* phosphorus at a Σ13 (431)[-111] symmetrical tilt grain boundary in body-centered cubic molybdenum, occupying Mo lattice sites, 0.99 solutes per nm²: r2SCAN minimum P–Mo separation 2.40 Å, QTAIM (Bader) atomic charge of the P solute -1.14 e, solute-induced expansion normal to the boundary (relative to the clean boundary) -0.06 Å